Ag2TaAsO6 (P-1, triclinic) by GGA-PBEsol (remark: without LO-TO splitting) -> top zone-centre optical mode 887 cm^-1
CaBiO3 (R3, rhombohedral), under 10 GPa by GGA-PBEsol -> computed minimum direct energy gap 2.251 eV